Zr2Mo3Si4 in P21/c, (010) surface, 13.4 Å film
functional: TASK
D(E) averaged from about 0.2 eV below to about 0.2 eV above EF: 0.494 states/eV per atom

Pd₂LaMgGe₂ in #164
functional: optB86b-vdW
D(E) averaged from about 0.2 eV below to about 0.2 eV above EF: 0.541 states/eV per atom

Ni₄Co₄FeMn in #25
functional: MEAM (force field)
compression modulus: 193 GPa

Mg₂PN₃ in #36, Co dopant on a P site (Co_P), 1/6 substitution
functional: HSE06
substitutional energy: 5.83 eV